Simulation summary

With HISS, we obtain for a magnesium–vacancy defect pair (Mg_Ga–V_Ga) in GaN (net spin 2 μB at charge +2 and 1 μB at charge +1) (remark: the same atoms are lower as another defect; such values missed their lab check) an emission FWHM at 0 K for electron capture in charge state +2 of 0.44 eV.
With HSE06, we obtain for a platinum–carbon defect pair (Pt_Si–C_i) in Si (net spin 1 μB at charge +1 and 0 μB at charge 0, in a metastable form at charge +1) (remark: the same atoms are lower as another defect; the spin is unsure; such values missed their lab check) an emission FWHM at 0 K for electron capture in charge state +1 of 0.10 eV.